O-precovered Ru(0001) (0.25 ML, hcp sites, 2×2), N atom (in C6H18N3Sn; bonded to 2 C and Sn, and to Ru of the surface) of reacted Sn(NMe2)4 (split into C6H18N3Sn (on Ru) and C2H6N (on Ru)), at a coverage of 0.99/nm² | RPBE ΔSCF on r2SCAN+rVV10 geometries (remark: its lab check passed, but had no case like this; other products may be lower) | Fermi-referenced N 1s XPS binding energy calibrated to a single measured peak: 398.08 eV
non-crystalline HfO2, reaction Hf-O + HCl → Hf-Cl + H-O of one molecule with one Hf-O bond, one 1.92 Å bond screened for low saddle-point and product energies, nearest neighbours 7 O for the attacked Hf and 2 Hf for the leaving O, whose bond angle is 113° | r2SCAN+rVV10 (remark: this method missed its lab check on reaction energies; a learned potential made the glass; other bonds change too; the search is unsure in glasses with a metal; the molecule falls apart with no barrier; the attacked bond doesn't fully break) | ΔEr with respect to the isolated gas molecule and the empty glass host (exothermic if < 0): -0.67 eV
yttrium–hafnium neutral-atom pair in isolation, lowest-lying state found, measured from the free-atom dissociation limit | scalar-relativistic ωB97M-V (remark: not checked against measurements) | energy relative to the separated atoms at R = 0.8 Å: 575.6 eV | energy relative to the separated atoms at R = 0.9 Å: 354.6 eV | energy relative to the separated atoms at R = 1 Å: 222.0 eV
alpha-Al2O3, C_i center, total magnetic moment 1 μB for q = -1 and 0 μB for q = -2 | HISS (remark: such values missed their lab check) | PL band width W(0 K) for electron capture by the -1 state: 0.70 eV | emission linewidth at 0 K for hole capture by the -2 charge state: 0.68 eV
β-Si3N4 (space group P63/m), C on Si's site next to interstitial H, in its lowest form at each charge | DFT-r2SCAN (remark: not checked against measurements) | relaxation volume ΔV_rel of the -3 charge state, Fermi energy at the valence band edge: 5.8 Å³ | relaxation volume at charge -3, Fermi level at the bottom of the conduction band: -1.1 Å³ | biaxial strain coefficient of the formation energy ((001) plane, tensile strain positive) in charge state -3, Fermi energy at the valence-band maximum: -143 meV/% | rate of change of the formation energy with uniaxial-stress tensile strain along [100], q = -3, Fermi energy at the valence band edge, lowest value over orientations: -130 meV/% | maximum strain derivative of the defect formation energy over orientations, uniaxial tension along [100], charge state -3, Fermi level at the VBM: 118 meV/%
N on O's site in amorphous In-Ga-Zn oxide (In:Ga:Zn = 1:3:2), mean over sites, Fermi level at the conduction band minimum, against ½N2 and ½O2 | DFT-r2SCAN (remark: a learned potential made the glass; not checked against measurements, and a related check on crystals missed; a single hole may be bound too weakly) | energy required to form the defect in charge state 0: 4.62 eV
gas-phase dissociative ionization e⁻ + AlCpH2 → AlH2 + Cp⁺ + 2 e⁻ | ωB97M-V//ωB97X-D3(BJ) (remark: not checked against measurements) | thermochemical threshold at 0 K: 11.82 eV
clean NiAl(110) surface, Si atom (bonded to 4 I) of intact adsorbed SiI4, at a coverage of 1.08/nm² | r2SCAN ΔSCF on r2SCAN+rVV10 geometries (remark: not checked against measurements; at best metastable, as a reacted form is lower; a charge-transfer final state, so the main line may lie higher) | ΔEB(Si 2p3/2) relative to Si bound to 4 I in SiI4(g), with the adsorbate-free work function φ added to the Fermi-referenced EB: -2.69 eV | screening contribution to the Si 2p3/2 binding energy shift with respect to Si bound to 4 I in gaseous SiI4, with the work function of the adsorbate-free surface added: -2.85 eV